DFT results

trigonal In₂Zn₂MgSr (P3̄m1); HSE06; softest optical mode frequency at q = 0 (negative if unstable) 33.36 1/cm
tetragonal Ir₃MoTa₄ (I4/mmm); PET-OMat-S (machine-learned potential); softest optical mode frequency at q = 0 (negative if unstable) -86.21 1/cm
monoclinic C₂₈H₁₆S₂ (P2₁/c), at 6 gigapascals; HSE06+D3(BJ) (remark: doubtful: the cell isn't fully relaxed); softest optical mode frequency at q = 0 (negative if unstable) 37.46 1/cm
monoclinic In₂Ba₃Ge₄ (C2/m); PET-OMAD-S (machine-learned potential); softest optical mode frequency at q = 0 (negative if unstable) 50.43 1/cm
Mo7Co6 (R-3m); MACE-MPA-0 (machine-learned potential); softest optical mode frequency at q = 0 (negative if unstable) 81.82 1/cm
monoclinic Pd₂CoMn (C2/m); PET-OMat-S (machine-learned potential); softest optical mode frequency at q = 0 (negative if unstable) 94.35 1/cm
tetragonal In₂FeS₄ (I4̄); PET-OMat-S (machine-learned potential); softest optical mode frequency at q = 0 (negative if unstable) 79.96 1/cm
monoclinic Ni₄PtCo₃ (Cm); PET-OMat-S (machine-learned potential); softest optical mode frequency at q = 0 (negative if unstable) 85.33 1/cm